DFT results

half-Heusler MgNiSb (space group F-43m) by r2SCAN => D(E_F) 0.48 per eV per atom
Ag2 Au2 Zn7 (space group C2/m) by r2SCAN => D(E_F) 0.23 per eV per atom
SrLaAg2 (space group Fm-3m) by r2SCAN => D(E_F) 0.80 per eV per atom
Cu1 Ni2 Zn9 (space group P-1) by r2SCAN => D(E_F) 0.24 per eV per atom
In2 Pd5 Ti1 (space group I4/mmm) by r2SCAN => D(E_F) 0.26 per eV per atom
La3 Pt1 Sb1 (space group Pnma) by r²SCAN+rVV10 => D(E_F) 0.68 per eV per atom
Ag1 Ti8 Zn3 (space group P4/mmm) by r2SCAN => D(E_F) 0.78 per eV per atom
Co1 N2 Se2 (space group C2/m) by r²SCAN+rVV10 => D(E_F) 0.40 per eV per atom